PET-OMAD-S+D3(BJ) (machine-learned potential) predicts that monoclinic Al2GaInSe6 [Cm, No. 8] has a Hill shear modulus of 14.41 GPa, a polycrystalline Young's modulus (Hill) of 38.88 GPa, a highest zone-center phonon frequency of the computed cell of 402.0 1/cm, a mixing energy relative to InAlSe3 and GaAlSe3 in the Cmc21 structure of 3.588 meV/atom and a polycrystalline Poisson's ratio ν (Hill average) of 0.349.